CsP4N7 (space group Pnma) by r2SCAN meta-GGA => mean Bader basin volume (Cs) 28.8 Å³, mean Bader basin volume (P) 3.4 Å³, mean Bader basin volume (N) 15.0 Å³
BaPd6In4 (space group P-6m2) by r2SCAN meta-GGA => mean Bader basin volume (Ba) 25.3 Å³, mean Bader basin volume (Pd) 20.5 Å³, mean Bader basin volume (In) 18.2 Å³
Ir4Rh (space group I4/m) by r2SCAN meta-GGA => mean Bader basin volume (Rh) 12.8 Å³, mean Bader basin volume (Ir) 14.4 Å³
Au6Co3La14 (space group P3m1) by r2SCAN meta-GGA => mean Bader basin volume (La) 26.8 Å³, mean Bader basin volume (Co) 27.6 Å³, mean Bader basin volume (Au) 36.7 Å³
CeCsSeS (space group P-6m2) by r2SCAN+rVV10 => mean Bader basin volume (Cs) 37.9 Å³, mean Bader basin volume (Ce) 21.3 Å³, mean Bader basin volume (Se) 38.4 Å³, mean Bader basin volume (S) 34.6 Å³
AgI2 (space group P-1) by r2SCAN+rVV10 => mean Bader basin volume (Ag) 22.6 Å³, mean Bader basin volume (I) 41.6 Å³
Al4IrBa (space group Pmma) by r2SCAN meta-GGA => mean Bader basin volume (Ba) 28.0 Å³, mean Bader basin volume (Ir) 42.1 Å³, mean Bader basin volume (Al) 14.9 Å³
Ca3Si4P6 (space group P21/m) by r2SCAN meta-GGA => mean Bader basin volume (Ca) 14.5 Å³, mean Bader basin volume (Si) 11.2 Å³, mean Bader basin volume (P) 30.9 Å³
Cu2LaCa (space group Fm-3m) by r2SCAN meta-GGA => mean Bader basin volume (Ca) 14.6 Å³, mean Bader basin volume (La) 24.6 Å³, mean Bader basin volume (Cu) 26.5 Å³
PtLa2Se (space group P63/mmc) by r2SCAN+rVV10 => mean Bader basin volume (La) 22.8 Å³, mean Bader basin volume (Pt) 33.5 Å³, mean Bader basin volume (Se) 34.7 Å³
Cu2FrIBr2 (space group P21/m) by r2SCAN+rVV10 => mean Bader basin volume (Fr) 42.5 Å³, mean Bader basin volume (Cu) 14.2 Å³, mean Bader basin volume (I) 39.0 Å³, mean Bader basin volume (Br) 36.3 Å³
C16H16CdN6O8 (space group P-1) by r2SCAN+rVV10 => mean Bader basin volume (Cd) 14.9 Å³, mean Bader basin volume (C) 8.9 Å³, mean Bader basin volume (O) 15.2 Å³, mean Bader basin volume (N) 9.9 Å³, mean Bader basin volume (H) 5.5 Å³
PdNiMg2 (space group P4/mmm) by r2SCAN meta-GGA => mean Bader basin volume (Mg) 5.5 Å³, mean Bader basin volume (Ni) 21.7 Å³, mean Bader basin volume (Pd) 26.4 Å³
CaBaGe (space group P4/nmm) by r2SCAN meta-GGA => mean Bader basin volume (Ba) 33.8 Å³, mean Bader basin volume (Ca) 16.1 Å³, mean Bader basin volume (Ge) 52.2 Å³
Fe3W4 (space group P6/mmm) by r2SCAN meta-GGA => mean Bader basin volume (W) 15.7 Å³, mean Bader basin volume (Fe) 11.2 Å³
GaIn3Pt2Ca2 (space group Cm) by r2SCAN meta-GGA => mean Bader basin volume (Ca) 14.1 Å³, mean Bader basin volume (Pt) 27.5 Å³, mean Bader basin volume (In) 24.0 Å³, mean Bader basin volume (Ga) 19.0 Å³